Simulation summary

HSE06 gives the neutral He interstitial in hexagonal Sr4OCl6 (P6_3mc, no. 186) (44-atom cell) a max. displacement of host atoms of 0.043 Å.